Task: estimate the optB88-vdW//r2SCAN+rVV10 result for the reaction Mo(MeCp)(CO)2(NO) → O* + C8H7MoNO2* (Mo(MeCp)(CO)2(NO) = dicarbonyl(methylcyclopentadienyl)(nitrosyl)molybdenum) at a full inhibitor layer of acetylacetone (enol) (bound by Hacac → C5H7O2* + ½ H2; 3.4 per nm²), less one molecule per cell, on TiN(100) (clean surface) (surface cell area 1.78 nm²) (remark: not checked against measurements; the top may be a constrained point on the way into the layer).
Answer: transition-state level, with the zero of energy at the separated reactants 0.00 eV and transition-state destabilization by the inhibitor (positive if raised), inhibited minus uninhibited surface at their respective best sites 2.12 eV

Q: What does ωB97X-D3(BJ) give for gaseous Hf(O)H2⁺ (doublet, rearranged, cation of: dihydridooxohafnium)?
A: The hafnium–oxygen distance is 1.827 angstrom and the shortest d(Hf–H) is 1.796 angstrom.

Task: estimate the r2SCAN+rVV10 result for single Ga atom on free-standing monolayer 1H-WS₂ with a V_WS6 vacancy complex (one W and its six S neighbours missing) (adsorbed state, 74-atom supercell of the sheet).
Answer: highest occupied level relative to vacuum on the atom side -5.76 eV and LUMO level, with the atom-side vacuum level as zero -5.41 eV

Q: What does r2SCAN+rVV10 give for Ru(EtCp)2 adsorbed on bare monoclinic HfO2(-111) (coverage 0.76 per nm², intact) (remark: not checked against measurements)?
A: The adsorption energy (negative if bound) is -1.26 eV.